{"formula": "wurtzite AlN", "sg": "P63mc", "case": "Co on Al's site, charge -1, spin 3/2, about C3v symmetry, nucleus: N with 3 Al at 1.84 to 1.86 Å and 1 Co at 2.02 Å, 2.02 Å from the atom with the most spin, mean of 3 alike", "xc": "DD-PBE0 on HSE06 geometries", "isotropic part of the nitrogen-14 hyperfine tensor [MHz]": 3.36, "¹⁴N dipolar HFCC A_dip (A∥ = A_iso + 2A_dip) [MHz]": 0.75, "¹⁴N NQCC [MHz]": 0.22, "atomic spin population (Voronoi partitioning) [electrons]": 0.061}
{"formula": "wurtzite gallium nitride", "sg": "#186", "case": "(Fe_Ga + B_Ga) complex, charge -1, spin 2, about C1 symmetry, nucleus: N with 3 Ga at 1.91 Å and 1 Fe at 2.06 Å, 2.06 Å from the atom with the most spin", "xc": "DD-PBE0 on HSE06 geometries", "isotropic part of the nitrogen-14 hyperfine tensor [MHz]": 3.30, "¹⁴N dipolar HFCC A_dip (A∥ = A_iso + 2A_dip) [MHz]": 0.62, "¹⁴N NQCC [MHz]": -1.33, "atomic spin population (Voronoi partitioning) [electrons]": 0.064}